Computed values

crystal  symmetry  system  method  remark  work function Φ [eV]
Nb2Si(101) slab  I4/mcm  9.8 Å film  r²SCAN  -  3.84
Zr3Co2PtAl3  P-62m  (10-10) surface, 6.0 Å film  HSE03  -  3.51
Cu5Sb(010) slab  C2/m  7.5 Å film  r2SCAN+SOC  -  4.43
TaMoN(101) slab  P4/nmm  11.4 Å film  MVS  -  4.68
VCrIrSi(110) slab  F-43m  6.2 Å film  GGA-PBEsol  doubtful  4.72
Co3CuAl2(110) slab  P4mm  7.9 Å film  HSE  -  4.57
CrP4  C2/c  (001) surface, 7.9 Å film  HSE  doubtful  5.15
Y2Sc3(110) slab  I4/mmm  4.8 Å film  GGA-PBEsol  -  2.87
Ba5Ag  P4/mmm  (110) surface, 8.8 Å film  HSE  -  2.32
UBC (uranium borocarbide)  Cmcm  (100) surface, 3.6 Å film  r2SCAN+SOC  -  3.17
AuAg2SiSe4(100) slab  I-42m  14.4 Å film  r²SCAN  -  5.90
La2RhSn4(010) slab  Amm2  4.6 Å film  GGA-PBEsol  -  3.24